First-principles data

compound	space group	system	theory	result
PdPtSi3	P63mc	(10-10) surface	DFT (r2SCAN)	work function 4.93 eV
RbPbBiF6	I4mm	-	DFT (r2SCAN)	atomic volume 17.7 A^3/atom